With r2SCAN+rVV10, we obtain for Hf₂TaSe₂Te₄ (space group P3m1, trigonal) an atomic volume of 27.6 Å³/atom.
With r²SCAN, we obtain for AgAl₇ (space group Fm3̄m, cubic) an atomic volume of 16.1 Å³/atom.
With GGA-PBEsol, we obtain for Pt3Al (space group I4/mcm) an atomic volume of 14.6 Å³/atom.
With BLYP, we obtain for Heusler YPd₂In an atomic volume of 20.7 Å³/atom.
Calculations on Ba2CdGa2O6 (space group C2/m) with GGA-PBEsol yield an atomic volume of 15.8 Å³/atom.
Calculations on ZnNi₂V₂O₈ (space group Cmce, orthorhombic) with HSE yield an atomic volume of 10.9 Å³/atom.
Calculations on SrMn₂P₂ (space group P3̄m1, trigonal) with GGA-PBEsol yield an atomic volume of 17.3 Å³/atom.
Calculations on Nb₄Co₅Ir₃ (space group P2/m, monoclinic) with HSE (remark: doubtful) yield an atomic volume of 14.4 Å³/atom.